First-principles data

crystal & symmetry & system & functional & result \\
\hline
AuRhO$_2$ & P6$_3$/mmc & - & DFT (PBEsol) & minimum optical phonon frequency ω$_{min}$ at the Γ point (imaginary modes negative) 46.45 1/cm \\
ordered Cd$_{0.5}$Zn$_{0.5}$Se$_{0.5}$Te$_{0.5}$ & R3m & - & vdW-DF-C09 & minimum optical phonon frequency ω$_{min}$ at the Γ point (imaginary modes negative) 14.68 1/cm \\
MnFeZn$_2$ & Fm$\bar{3}$m & - & PET-OMat-S (machine-learned potential) & minimum optical phonon frequency ω$_{min}$ at the Γ point (imaginary modes negative) 167.2 1/cm \\
InGa$_5$AlAs$_7$ & R3m & - & DFT (r2SCAN) & minimum optical phonon frequency ω$_{min}$ at the Γ point (imaginary modes negative) 32.75 1/cm \\
TaNbTi & Imma & - & DFT (r2SCAN) & minimum optical phonon frequency ω$_{min}$ at the Γ point (imaginary modes negative) 55.39 1/cm \\
wolframite-type InVO$_4$ & - & under 3 GPa & DFT (PBEsol) & minimum optical phonon frequency ω$_{min}$ at the Γ point (imaginary modes negative) 80.26 1/cm; relative permittivity ε$_r$ (electronic contribution, averaged over directions) 6.902; n$_∞$ (orientational average) 2.627 \\
Ag$_5$Cu & Pmmm & - & MACE-MPA-0 (machine-learned potential) & minimum optical phonon frequency ω$_{min}$ at the Γ point (imaginary modes negative) 43.18 1/cm \\
WTi3C4 & P-6m2 & - & PET-OMAD-S (machine-learned potential) & minimum optical phonon frequency ω$_{min}$ at the Γ point (imaginary modes negative) -57.10 1/cm \\